Calculated properties

NbTi₂O₃ (No. 189) by DFT-r2SCAN → mass per unit volume 6.11 g/cm³, decomposition energy (negative if stable) 137 meV/atom, atomisation energy per atom 6.55 eV atom⁻¹, density of states at the Fermi level 0.60 per eV per atom